Computed values

| crystal | space group | theory | remark | result |
|---|---|---|---|---|
| BaCa2Sb2 | P-3m1 | PET-OMat-S (machine-learned potential) | - | Hill-averaged shear modulus GH 16.81 GPa; modulus of elasticity (Hill average) 42.40 GPa; C11 52.38 GPa; C12 23.35 GPa; C13 19.37 GPa; C33 40.67 GPa |
| CoFeNi2 | Cm | MEAM (force field) | - | Hill-averaged shear modulus GH 78.84 GPa; modulus of elasticity (Hill average) 208.5 GPa; ν_VRH 0.322; aggregate compressional wave velocity VP 5.928 km/s; polycrystalline transverse sound velocity 3.036 km/s; elastic Debye temperature θD 451.6 K |
| Hg4S3Se | P-43m | LDA | doubtful | Hill-averaged shear modulus GH 14.25 GPa; modulus of elasticity (Hill average) 39.74 GPa; C11 72.37 GPa; C12 58.21 GPa; C44 22.68 GPa; ν_VRH 0.395 |
| AsBInN | P3m1 | MACE-MPA-0 (machine-learned potential) | - | Hill-averaged shear modulus GH 26.26 GPa; modulus of elasticity (Hill average) 70.37 GPa; C11 111.5 GPa; C12 37.72 GPa; C13 55.55 GPa; C33 153.6 GPa |
| MoCo2 | Fd-3m | SevenNet-0 (machine-learned potential) | - | Hill-averaged shear modulus GH 63.73 GPa; modulus of elasticity (Hill average) 177.0 GPa; C11 329.9 GPa; C12 233.4 GPa; C44 76.78 GPa |
| Al3AsP2 | Imm2 | PET-MAD-S 1.6 (machine-learned potential) | - | Hill-averaged shear modulus GH 45.00 GPa; modulus of elasticity (Hill average) 112.5 GPa; ν_VRH 0.250; empirical Vickers hardness estimate 6.794 GPa; aggregate compressional wave velocity VP 6.908 km/s; polycrystalline transverse sound velocity 3.986 km/s |
| Fe2Pd | P-6m2 | SevenNet-l3i5 (machine-learned potential) | - | Hill-averaged shear modulus GH 49.20 GPa; modulus of elasticity (Hill average) 135.0 GPa; C11 208.7 GPa; C12 119.1 GPa; C13 167.5 GPa; C33 362.6 GPa |
| CrN7Ti5Zr | I4mm | MACE-MPA-0 (machine-learned potential) | - | Hill-averaged shear modulus GH 123.5 GPa; modulus of elasticity (Hill average) 313.8 GPa; C11 414.7 GPa; C12 183.3 GPa; C13 114.3 GPa; C33 405.5 GPa |